Computed values

Ca2 Ga2 O5 (space group Ima2), -2.4% uniaxial strain along [010] by HSE → calculated smallest valence-to-conduction band gap at the same k-point 4.105 eV, median optical excitation energy 10.98 eV